First-principles data

free-standing (110) slab of tetragonal (P42/nmc) Hf$_{0.5}$Zr$_{0.5}$O$_2$ with 6 cation layers, indexing cell: 3.6 × 3.6 × 5.2 Å, cation order: alternating Hf/Zr planes, H$_2$O coverage: 4 per 26 Å² cell on each face
functional: r2SCAN+rVV10
remark: not checked against measurements
surface stress along the 5.06 Å cell edge (tensile positive): -0.72 N/m
surface stress perpendicular to the 5.06 Å cell edge (tensile positive): 0.47 N/m
shear surface stress abs(f$_{12}$) (axis 1 along the 5.06 Å lattice vector): 0.01 N/m

slab model of the orthorhombic Pca21 ZrO$_2$ (101) surface (free-standing, 6 cation layers), c-axis polarization, 1×2 surface periodicity, positive face gaining and negative face losing 1 O²⁻ per 74 Å²
functional: r2SCAN+rVV10
remark: not checked against measurements
surface stress along the 5.06 Å cell edge (tensile positive): -1.16 N/m
surface stress perpendicular to the 5.06 Å cell edge (tensile positive): 4.75 N/m
shear surface stress abs(f$_{12}$) (axis 1 along the 5.06 Å lattice vector): 0.28 N/m